Computed values

[r²SCAN] Se₅Ti₃ [P1̄]: average Bader volume of Ti = 10.0 Å3, average Bader volume of Se = 28.0 Å3
[r²SCAN] Pd12Au6Sb [R-3]: mean Bader charge on palladium atoms = -0.01 e, mean Bader charge on gold atoms = -0.11 e, mean Bader charge on antimony atoms = 0.74 e
[r²SCAN] GaInSnZn [F4̄3m]: partial DOS of Sn 5p states at EF per eV and Sn atom = 0.39
[r²SCAN] FeGa₃Ge₂Sc₃ [P6̄2m]: occupation n_4p per Ga atom = 2.3, barycentre of the filled part of the Ga 4p band referenced to the Fermi energy = -3.74 eV, occupation n_4s per Ge atom = 1.3, barycentre of the filled part of the Ge 4s band referenced to the Fermi energy = -9.12 eV, occupation n_4p per Ge atom = 3.2, barycentre of the filled part of the Ge 4p band referenced to the Fermi energy = -3.18 eV
[r²SCAN] Hf₃Te [I4̄]: ρλ figure of merit along the worst transport axis = 67.0 ×10⁻¹⁶ Ω m²
[r²SCAN] Mn₂PrSi₂ [I4/mmm]: D(EF) = 0.61 per eV per atom
[r²SCAN] GaMgSn₂ [Cmmm]: E_form = 0.07 eV atom⁻¹
[r²SCAN] ZrCu6Zn6 [Immm]: volume = 13.4 A^3/atom
[r²SCAN] Ru2Si [I4/mmm]: partial DOS of Ru 4d states at EF per eV and Ru atom = 1.14, partial DOS of Si 3p states at EF per eV and Si atom = 0.11
[r2SCAN+rVV10] P-phase Cu₂MoS₄: average Bader volume of Cu = 13.2 Å3, average Bader volume of Mo = 13.6 Å3, average Bader volume of S = 27.1 Å3
[r²SCAN] TaAl3 [I4/mmm]: interband contribution to ε2 at 3 eV = 19, interband contribution to ε2 at 5 eV = 15
[r²SCAN] Fe₆Ge₆Sc [P6/mmm]: Fe–Ge nearest-neighbor distance = 2.49 Å, shortest Ge–Ge bond length = 2.57 Å, Sc–Ge nearest-neighbor distance = 2.77 Å
[r2SCAN+rVV10] C18H28Br2 [P-1]: modulus of elasticity in shear = 5.8 GPa, Young's modulus of elasticity = 15.0 GPa, transverse contraction ratio = 0.30, density ρ = 1.60 g cm⁻³, B = 11.5 GPa, Ranganathan–Ostoja-Starzewski anisotropy index = 3.3
[r²SCAN] Cu₃FeNi₄ [I4/mmm]: modulus of elasticity in shear = 76.1 GPa, Young's modulus of elasticity = 202 GPa, transverse contraction ratio = 0.33, density ρ = 9.08 g cm⁻³, B = 193 GPa, Ranganathan–Ostoja-Starzewski anisotropy index = 1.9
[r²SCAN] LaPd₂Y [P2₁/m]: mean Bader charge on lanthanum atoms = 1.36 e, mean Bader charge on yttrium atoms = 1.65 e, mean Bader charge on palladium atoms = -1.50 e
[r²SCAN] ZrFe2SiC [Cmcm]: occupation n_4d per Zr atom = 3.0, barycentre of the filled part of the Zr 4d band referenced to the Fermi energy = -3.23 eV, occupation n_3d per Fe atom = 6.8, barycentre of the filled part of the Fe 3d band referenced to the Fermi energy = -2.83 eV, occupation n_3p per Si atom = 3.1, barycentre of the filled part of the Si 3p band referenced to the Fermi energy = -4.05 eV